At the r²SCAN level, Ta5SnB2 in I4/mcm shows a unscreened plasma energy of free electrons of 3.21 eV, a least unscreened plasma energy over polarisations of 3.11 eV, a lowest plasmon of 21.01 eV, a sunlight absorbed by an opaque piece of 46 %, a daylight through a 10 nm film of 24 % and a width of hyperbolic range of 0.00 eV.